Q: What does r²SCAN+D3(BJ)-ATM give for substitutional yttrium on the titanium site in TiGeSe6 (space group P-1) (1/4 substitution)?
A: The net magnetic moment of the simulation cell (spin only) is 0.995 μ_B and the largest local spin magnetic moment μ_spin is 0.158 μ_B.

Q: What does DFT-PBEsol give for a neutral vanadium vacancy in Co4VHf (space group F-43m) (24-atom supercell) (remark: doubtful)?
A: The net magnetic moment of the simulation cell (spin only) is 8.214 μ_B.

Task: estimate the r²SCAN+D3(BJ)-ATM result for a neutral indium vacancy (site 1 of 3) in a sheet of ordered In0.875Ga0.125Se (32-atom supercell) (remark: doubtful).
Answer: net magnetic moment of the simulation cell (spin only) 0.333 μ_B and largest local spin magnetic moment μ_spin 0.045 μ_B

Q: What does DFT-PBEsol give for a neutral gallium vacancy (next to 4 N) in Ga2InN2As (space group P3m1) (48-atom supercell) (remark: doubtful)?
A: The net magnetic moment of the simulation cell (spin only) is 0.333 μ_B and the largest local spin magnetic moment μ_spin is 0.037 μ_B.

Q: What does DFT-PBEsol give for a neutral hydrogen vacancy (site 2 of 2) in K4H3F (space group I4/mmm) (32-atom supercell)?
A: The net magnetic moment of the simulation cell (spin only) is 1 μ_B and the largest local spin magnetic moment μ_spin is 0.011 μ_B.

Q: What does r²SCAN+rVV10 give for substitutional vanadium on the bismuth site in rhombohedral Bi2Se3 (1/14 substitution)?
A: The net magnetic moment of the simulation cell (spin only) is 2 μ_B.

Q: What does DFT (r2SCAN) give for V substituting for Ag in delafossite AgInO2 (space group R-3m) (1 in 13) (remark: doubtful: the moment doesn't fit the electron count, so bands are partly filled on this k-mesh)?
A: The net magnetic moment of the simulation cell (spin only) is 2.631 μ_B and the largest local spin magnetic moment μ_spin is 1.805 μ_B.

Task: estimate the DFT-PBEsol result for substitutional thallium on the mercury site in ordered Mg0.75Hg0.25Se (space group P-43m) (1/4 substitution).
Answer: net magnetic moment of the simulation cell (spin only) 0.926 μ_B and largest local spin magnetic moment μ_spin 0.169 μ_B

Task: estimate the DFT-PBEsol result for substitutional molybdenum on the bismuth site (site 2 of 2) in β-TaBiO4 (1/4 substitution).
Answer: net magnetic moment of the simulation cell (spin only) 3 μ_B

Q: What does DFT (LDA) give for a neutral F interstitial in RbHgBiBr6 (space group P312) (27-atom cell) (remark: doubtful)?
A: The net magnetic moment of the simulation cell (spin only) is 0.000 μ_B and the largest local spin magnetic moment μ_spin is 0.000 μ_B.

Task: estimate the PBEsol+U+SOC result for substitutional selenium on the gallium site in α-GaN (1/18 substitution).
Answer: net magnetic moment of the simulation cell (spin only) 0.997 μ_B, largest local spin magnetic moment μ_spin 0.291 μ_B and maximum on-site orbital magnetic moment (absolute value) 0.013 μ_B

Q: What does HLE17 give for a neutral K vacancy (next to 1 Cl and 5 H) in K4H3Cl (space group Cmmm) (48-atom cell)?
A: The net magnetic moment of the simulation cell (spin only) is 1 μ_B and the largest local spin magnetic moment μ_spin is 0.077 μ_B.